{"formula": "surface reaction MoOCl3_ads → MoOCl2_ads + Cl_ads on Mo(110) with 10.7 × 10¹⁴ cm⁻² of preadsorbed NH", "case": "1.12 nm² cell", "xc": "rev-vdW-DF2", "remark": "this method missed its lab check on clean surfaces' barriers; the layer rearranges into a higher form than its reference, and a lower one may exist; it may split as it lands", "energy barrier for the surface reaction from the adsorbed initial state [eV]": 0.32}